HSE12s gives Pt3Sc2Ca (space group P4/mmm) (remark: without LO-TO splitting) a highest optical phonon frequency at Γ of 263 cm^-1.